{"compound": "gaseous HfCl3(NiPr2)", "system": "name: trichloro(diisopropylamido)hafnium", "method": "binary-encounter-Bethe (BEB) theory on G0W0 levels//ωB97X-D3(BJ)", "remark": "not checked against measurements", "electron-impact ionization rate coefficient (Maxwellian electrons, kT = 2 eV) [m³/s]": 6.3e-16, "electron-impact ionization rate coefficient (Maxwellian electrons, kT = 3 eV) [m³/s]": 5.9e-15, "electron-impact ionization rate coefficient (Maxwellian electrons, kT = 5 eV) [m³/s]": 4.2e-14, "electron-impact ionization rate coefficient (Maxwellian electrons, kT = 10 eV) [m³/s]": 2.3e-13}
{"compound": "a-In–Ga–Zn–O with cation ratio In:Ga:Zn = 1:3:6", "system": "Zn atom (bonded to 4 O; 2.62 Å from the defect) at interstitial H (charge -1; as a hydroxyl; nearest metals Zn at 2.6 Å, Zn at 2.6 Å, Zn at 2.6 Å, Ga at 2.6 Å and Zn at 2.8 Å)", "method": "HSE06 on r2SCAN geometries", "remark": "such values missed their lab check; a learned potential made the glass; it may ionize in a larger cell; metals trap two of the electrons, and in HSE06 such forms are almost never as stable as charge +1; includes a lasting rearrangement of the glass", "quadrupole coupling C_Q of ⁶⁷Zn [MHz]": -20.0}
{"compound": "a free-standing (101) film of 6 cation layers cut from tetragonal (P42/nmc) Hf0.5Zr0.5O2", "system": "indexed on a 3.6 × 3.6 × 5.2 Å cell, Hf and Zr in alternate planes, bare, doped with 2 Sm for Hf and 1 O vacancy per 45 Å² cell, dopants in the second cation layer", "method": "r2SCAN+rVV10", "remark": "not checked against measurements", "mean effective coordination number of Sm": 7.7, "mean bond length of Sm [Å]": 2.367, "mean Bader charge of Sm [e]": 2.15, "shortest distance from Sm to Sm [Å]": 3.60, "shortest distance from Sm to O vacancy [Å]": 4.01, "mean change in the bond vectors far from the dopants [Å]": 0.05}
{"compound": "(CH₃)₂NNH₂* on Mo(110) at an acac precoverage of 2.3 nm⁻²", "system": "1.75 nm² cell, acac: acetylacetonate", "method": "r2SCAN+rVV10//rev-vdW-DF2", "remark": "the same calculation in rev-vdW-DF2 missed its lab check on clean surfaces; the layer has a lower arrangement that the search missed; the clean surface's cell may differ in width", "change in adsorption energy from the clean surface (positive if weaker) [eV]": 0.59}
{"compound": "baddeleyite (ZrO₂)", "system": "Cl substituting for O adjacent to N substituting for O (Cl_O–N_O), charge -1, spin 1/2, on the O site with 4 Zr at a mean 2.21 Å and the O site with 3 Zr at a mean 2.09 Å, about C1 symmetry, nucleus: Zr with 7 O at 2.06 to 2.28 Å, 3.11 Å from the atom with the most spin", "method": "r2SCAN on HSE06 geometries", "remark": "not checked against measurements", "quadrupole coupling eQVzz/h of ⁹¹Zr [MHz]": -7.63}
{"compound": "In-Ga-O in the amorphous phase (In:Ga at. ratio 1:5)", "system": "O atom (bonded to 3 Ga at 1.81 to 1.90 Å), defect-free, quenched sample 5", "method": "LAK on r2SCAN geometries", "remark": "such values missed their lab check; a learned potential made the glass", "quadrupole coupling C_Q of ¹⁷O [MHz]": 5.44}
{"compound": "intermediate 1 in the scission of the Si-N bond of SiCN (cluster model SiF₃-N(CH₃)₂) by the HF₂⁻ anion in an aqueous medium", "system": "3 further explicit waters, etchant at 1 mol/L, associative path; at this point: adduct", "method": "B3LYP-D4/C-PCM", "Si-N distance (bond to the leaving group) [Å]": 1.747}
{"compound": "the reactant complex of the gas-phase protolysis Al(CH3)2Cl + HN(CH3)2 → Al(N(CH3)2)(CH3)Cl + CH4", "system": "singlet", "method": "PW6B95-D3(BJ)//ωB97X-D3(BJ)", "remark": "not checked against measurements", "enthalpy at 298 K relative to the separated reactants [kJ/mol]": -130.5}
{"compound": "decomposition of SiH₃N(CH₃)₂* to SiH₂N(CH₃)₂* + H* over Ni/Si-terminated NiSi(111) in the presence of coadsorbed PF₃ (2.6 nm⁻²)", "system": "1.16 nm² cell", "method": "rev-vdW-DF2", "remark": "this method missed its lab check on clean surfaces' barriers; the saddle has no imaginary mode on a rigid slab; the layer rearranges into a higher form than its reference, and a lower one may exist", "energy of the transition state relative to the gas-phase reactant [eV]": -0.75}
{"compound": "splitting of Si(CH₃)₃-NHSiH₃ (model cluster for SiCN) at its Si–N bond by the HF₂⁻ anion together with the NH₄⁺ cation in aqueous medium", "system": "3 further explicit waters, etchant at 1 mol/L, its parts already together, direct path with no adduct", "method": "LC-ωPBE-D3(BJ)/SMD//B3LYP-D4", "remark": "this method missed its lab check; ωB97M-V's Si-N barriers are far below those from measured etch rates", "Gibbs energy barrier at 25 °C (largest rise from the reactants or any minimum reached first) [kJ/mol]": 60.0, "log10 of the Eyring rate per bond in s⁻¹ (25 °C, 1 mol/L of preassociated etchant)": 2.3}
{"compound": "2H-MoSe₂", "system": "interstitial Co (Coᵢ)", "method": "HSE06", "remark": "a lower state may be missing; a charge may not be stable; this method missed its lab check on levels", "zero phonon line (hole capture at charge 0) [eV]": 1.10, "relaxation energy (hole capture at charge 0) [eV]": 0.11, "mean phonon energy (hole capture at charge 0) [meV]": 25, "lower bound on the Huang Rhys factor (hole capture at charge 0)": 4.3, "classical barrier to nonradiative capture (hole capture at charge 0) [eV]": 2.24, "emission peak if radiative (hole capture at charge 0) [eV]": 0.99}
{"compound": "the reaction RuCl2(CO)3* → RuCl2(CO)2* + CO* on Al-terminated RuAl(100) precovered with 5.6 CH3 per nm²", "system": "1.07 nm² cell", "method": "optB88-vdW//rev-vdW-DF2", "remark": "the same calculation in rev-vdW-DF2 missed its lab check on clean surfaces' barriers; the layer rearranges into a higher form than its reference, and a lower one may exist", "activation barrier from the adsorbed reactant [eV]": 1.06}